First-principles data

monoclinic ZrO2 [P21/c], interstitial Zr, charge -1, spin 1/2, about C1 symmetry, nucleus: Zr with 6 O at 2.13 to 2.48 Å and 2 Zr at 2.63 to 2.67 Å, part of the defect, 2.67 Å from the atom with the most spin by DFT-HSE06 (remark: hardly checked against measurements for such a metal; much of the isotropic part may be the PAW potential's error; the isotropic part is numerically unsure by about 3 MHz; the orbital term is left out, and may be large; the isotropic part lacks core polarization) → isotropic ⁹¹Zr hyperfine coupling a -79.7 MHz